Calculated properties

InSbSe3 (space group Cmc21), sheet, 2 layers by rVV10 → hole conductivity effective mass (directional harmonic mean) 0.360 m₀
molybdenum ditelluride (space group No. 187), 2D form, 4-layer by EV93 → hole conductivity effective mass (directional harmonic mean) 0.659 m₀
Ba1 O4 Sr1 Zn2 (space group No. 38) by WC → hole conductivity effective mass (directional harmonic mean) 1.117 m₀, highest Γ-point phonon frequency of the simulation cell 662.4 cm⁻¹
Ba4 S12 Sn3 Te1 (space group No. 6) by r²SCAN → hole conductivity effective mass (directional harmonic mean) 1.257 m₀, median optical transition energy 5.245 eV
Cl2 Li1 O4 Sb3 (space group No. 38) by PBEsol+D3 → hole conductivity effective mass (directional harmonic mean) 0.914 m₀
O1 Po1 Th1 (space group No. 129) by r2SCAN+D3(BJ) → hole conductivity effective mass (directional harmonic mean) 0.315 m₀
Bi1 O12 Sc2 Y5 (space group No. 1) by r²SCAN (remark: doubtful) → hole conductivity effective mass (directional harmonic mean) 4.446 m₀
Ga1 Se2 (space group No. 2), 2D form, 1 ML by rVV10 → hole conductivity effective mass (directional harmonic mean) 1.898 m₀
F5 Fr2 O1 V1 (space group No. 107) by PBEsol (remark: doubtful) → hole conductivity effective mass (directional harmonic mean) 3.561 m₀
Bi3 Mo4 N12 Y1 (space group No. 5) by PBEsol → hole conductivity effective mass (directional harmonic mean) 0.933 m₀, median optical transition energy 3.855 eV, mixing energy relative to YMoN₃ and BiMoN₃ in the C2/c structure -0.417 meV/atom
zinc silicate-I by AM05+U → hole conductivity effective mass (directional harmonic mean) 4.063 m₀
Hf1 O8 Si3 (space group No. 71) by r²SCAN → hole conductivity effective mass (directional harmonic mean) 1.554 m₀
ordered ZnS₀.₈Te₀.₂ (space group No. 82) by r²SCAN → hole conductivity effective mass (directional harmonic mean) 0.382 m₀
Ga5 In1 Se5 Te1 (space group No. 8) by rev-vdW-DF2 → hole conductivity effective mass (directional harmonic mean) 0.145 m₀
As1 Cl1 Se1 (space group No. 12), 2D form, 3-layer by PBEsol+D3 → hole conductivity effective mass (directional harmonic mean) 0.573 m₀
chromium disulfide (space group No. 160), 2D form, 1 ML by rVV10 (remark: doubtful) → hole conductivity effective mass (directional harmonic mean) 0.941 m₀
Ca4 Se1 Sr2 Te5 (space group No. 12) by PBEsol → hole conductivity effective mass (directional harmonic mean) 0.324 m₀, mixing energy relative to Sr₆SeTe₅ and Ca₆SeTe₅ in the C2/m structure 8.042 meV/atom
Cl6 Mg1 V2 (space group No. 12), 2D form, 1 ML by HSE06+D3(BJ) (remark: not the ground state; doubtful) → hole conductivity effective mass (directional harmonic mean) 4.295 m₀
Cd2 Pb4 Se5 Te1 (space group No. 164) by TASK → hole conductivity effective mass (directional harmonic mean) 0.258 m₀
Cs1 Mg2 P2 Rb1 (space group No. 99) by HSE06 → hole conductivity effective mass (directional harmonic mean) 0.738 m₀, mixing energy relative to CsMgP and RbMgP in the P4/nmm structure 3.708 meV/atom
Br6 Ca2 K1 Na1 (space group No. 146) by mTASK (remark: doubtful) → hole conductivity effective mass (directional harmonic mean) 2.482 m₀
HfSnS4 (space group C2/c), sheet, 1 layer by rVV10 → hole conductivity effective mass (directional harmonic mean) 0.449 m₀
rhombohedral bismuth telluride, 2D form, 1 ML by LDA → hole conductivity effective mass (directional harmonic mean) 0.483 m₀
LiCu2AgZrSe4 (space group P-42m) by PBEsol → hole conductivity effective mass (directional harmonic mean) 0.617 m₀